First-principles data

Within r²SCAN+rVV10, the band of the rock of CH3 bonded to Si (mixed with the rock of CH3 bonded to Mo and Si; the higher in wavenumber of 2 such; one mode per cell) at the reacting site after the step SiMe3(NMe2) → SiMe3* + NMe2* on pristine Mo(110) slab (lateral cell size 1.1 nm²) (remark: the product may have lower forms) is found to have a proportion of the band due to the named motion of 56 %.